With r2SCAN+rVV10, we obtain for the ligand transfer F* + HBr → Br* + HF, which hands Br to a top Hf atom (originally bonded to 5 F and 1 O) on am-HfO2 with 6.7 F per nm² of surface (A = 1.19 nm² per surface cell) (remark: one patch of a glass that a learned potential made; the surface is metastable, as it has a lower form) a Br-Hf distance in the product between the atoms that were meant to bond of 3.41 Å.